Simulation summary

clean (110)-oriented RuAl surface, Pt atom (bonded to 4 C, and to 2 Ru and Al of the surface) of intact adsorbed Pt(MeCp)Me3, coverage 1.00 × 10¹⁴ cm⁻²; PBEsol ΔSCF on r2SCAN+rVV10 geometries (remark: not checked against measurements; partly dissociated, with a bond stretched by over 18%; at best metastable, as a reacted form is lower; less sure for a transition metal in a compound); core-level Pt 4f7/2 binding-energy shift (relative to Pt bonded to 8 C in gaseous Pt(MeCp)Me3, after adding the adsorbate-free surface's work function): -1.72 eV